Computed values

When tetragonal Mg2Y2AgAu3 (I4mm, no. 107) is calculated with LDA (remark: doubtful: it includes the strain energy of another functional's geometry), the enthalpy of mixing ΔH_mix from the P4/mmm end members MgYAu2 and MgYAg2 is -7.098 meV per atom.